Q: What does DFT-r2SCAN give for an In atom (with a share of the trapped electrons; neighbours O at 2.11, 2.18 and 2.23 Å; nearest metal In at 2.80 Å; 3.6 Å from the defect) at interstitial H (charge -1; as a hydroxyl; nearest metals Ga at 2.3 Å, Ga at 2.8 Å, In at 3.3 Å, In at 3.3 Å and In at 3.6 Å) in amorphous phase of InGaZnO4 (270 K/ps quench) (remark: a learned potential made the glass; metals trap two of the electrons, and in HSE06 such forms are almost never as stable as charge +1)?
A: The gain of s electrons in the atom's sphere (relative to the same atom without the defect) is 0.17.

Task: estimate the RPBE//r2SCAN+rVV10 result for the reaction BuSH → SBu* + H* (by S-H scission, with the H going to the surface's O; BuSH = butanethiol) on Ru(0001) with O adatoms occupying 25% of the hcp hollow sites in a (2×2) array (simulation cell cross-section 1.01 nm²) (remark: not checked against measurements).
Answer: reaction energy (from the separated reactants to the adsorbed products, with the surface annealed) -0.72 eV

Task: estimate the RPBE result for a single Cu adatom on W(110) with Pb in a quarter of its top layer (remark: the same calculation in r2SCAN+rVV10 missed its lab check on metal adatoms; the added element's arrangement is assumed).
Answer: adsorption energy from the free atom (negative if bound) -2.769 eV

Q: What does a collision-limit estimate on r2SCAN-D4//PBE0-D3(BJ) give for the gas-phase reaction SnCl3(O2CH) → SnCl3 + O2CH (remark: not checked against measurements)?
A: The log10 of an upper bound on the high-pressure rate constant in s⁻¹ (200 °C) is -14.8, the log10 of an upper bound on the high-pressure rate constant in s⁻¹ (300 °C) is -8.9 and the log10 of an upper bound on the high-pressure rate constant in s⁻¹ (400 °C) is -4.7.

Task: estimate the HSE06-D3//r2SCAN+rVV10 result for HBr adsorbed on fluorinated monoclinic HfO2(-111), with 18.3 F per nm² (coverage 0.76 per nm², intact) (remark: not checked against measurements; the surface is metastable, as it has a lower form).
Answer: adsorption energy (negative if bound) -0.39 eV

Task: estimate the DFT-PBEsol result for Ru migration by the vacancy mechanism in MnP-type NiSi (space group Pnma) (path: the lowest for long-range travel along one line, on Ni's site, paired with a vacancy of Ni) (remark: a rival form or path lies close; not checked against measurements).
Answer: migration volume (positive if pressure raises the barrier) 2.4 Å³, slope of the migration barrier with tensile biaxial strain in the (001) plane -18 meV/% and slope of the migration barrier with tensile strain under uniaxial stress along [100] 18 meV/%

Task: estimate the DFT-PBEsol result for the solute Mo on the (111) surface of Cu (space group Fm-3m) (unreconstructed, with the B step (close-packed, with a triangular microfacet), on the vicinal (332) surface with terraces 11.7 Å wide, one Mo per 7.6 Å of step, with Mo in place of a top-layer Cu atom in the terrace's middle).
Answer: magnetic moment of Mo 0.0 μB

Q: What does transition-state theory on HSE06-D3(BJ)//r2SCAN+rVV10 with a CCSD(T) cluster correction give for the etch step (*Si)3SiCl + MeOH(g) → (*Si)3Si(OCH3) + HCl(g) (MeOH replacing Cl) on Si(111) with a monolayer of Cl (one on each outermost Si atom) (supercell cross-section 1.15 nm²) (remark: r2SCAN+rVV10 missed its lab check on barriers)?
A: The log10 of the rate of crossing the barrier in s⁻¹ (from the gas at 1 Torr, per free site, 25 °C) is -27.5, the log10 of the rate of crossing the barrier in s⁻¹ (from the gas at 1 Torr, per free site, 250 °C) is -15.4, the log10 of the rate of crossing the barrier in s⁻¹ (from the gas at 1 Torr, per free site, 600 °C) is -8.9, the log10 of the rate constant of crossing the barrier in s⁻¹ (from the adsorbed state, 25 °C) is -19.5 and the log10 of the rate constant of crossing the barrier in s⁻¹ (from the adsorbed state, 250 °C) is -6.6.